With DFT-r2SCAN, we obtain for an O atom (bonded to 2 In and 1 Ga; 2.86 Å from the defect) at an O vacancy (charge +2; the missing O was bonded to 2 In and 1 Ga; nearest metals Ga at 2.1 Å, In at 2.5 Å, In at 2.5 Å, Ga at 2.6 Å and Ga at 3.3 Å) in amorphous-phase InGaZnO4 (remark: such values missed their lab check; a learned potential made the glass) a ¹⁷O quadrupole coupling C_Q (eQV_zz/h) of 5.05 MHz and an EFG asymmetry parameter η of 0.65.